Calculated properties

In$_3$AsO$_4$ (P6$_3$, No. 173)
functional: DFT (PBEsol)
remark: without LO-TO splitting
top optical phonon: 772 cm⁻¹

PbSnGe$_4$S$_2$Te$_4$ (Cm, No. 8), (001)-plane biaxial strain: +3%, cell clamped out of plane
functional: DFT (PBEsol)
energy relative to the unstrained cell: 12.79 meV/atom
mean in-plane stress, positive in tension: 2.437 GPa

InGaB2N4 (I-42m)
functional: DFT (PBEsol)
energy of formation: -0.32 eV per atom

Cd3HgO4 (Pm-3m)
functional: PET-MAD-S 1.6 (machine-learned potential)
volume: 13.3 Å³ per atom

CaLi$_2$OTe (P4/mmm, No. 123)
functional: DFT (PBEsol)
elastic constant C13: 23.95 GPa
elastic constant C33: 142.5 GPa
elastic constant C44: 39.84 GPa
Poisson's ratio (Hill average): 0.215
longitudinal speed of sound in a polycrystal: 5.331 km/s
transverse speed of sound in a polycrystal: 3.212 km/s

argutite (germanium dioxide), +3.6% [001]/[100] shear strain
functional: HSE06 hybrid DFT
calculated smallest direct gap: 3.810 eV
energy relative to the unstrained cell: 5.925 meV/atom
shear stress: 5.678 GPa
expt.: unstrained GeO2 (rutile, P42/mnm): band gap 4.68 eV

PtNb$_2$ (I4/mcm, No. 140)
functional: HSE06 hybrid DFT
bulk modulus: 233 GPa

ε-InSe (P-6m2), at 4 GPa
functional: r²SCAN+D3(BJ)
change in volume: -9.919 %

Be2Zn3Se5 (R3m)
functional: r2SCAN meta-GGA
calculated band gap: 2.51 eV

In$_4$NP$_2$Bi (Pmm2, No. 25)
functional: HSE06 hybrid DFT
remark: doubtful: differences from other cells or methods may come from unequal k-meshes, smearings or other settings
lowest optical phonon at the zone centre (negative if imaginary): 27.05 cm⁻¹

AlCo$_4$Nb (F$\bar{4}$3m, No. 216), [001] axis strained by +1.5%, remaining dimensions unchanged
functional: WC
density of states within about 0.2 eV of the Fermi level: 1.264 states/eV per atom

Bi$_3$Ir$_4$Hf$_4$Sb (P$\bar{4}$3m, No. 215)
functional: r2SCAN meta-GGA
remark: doubtful: the gap is so narrow that the bands may be crossed or inverted
calculated band gap: 0.11 eV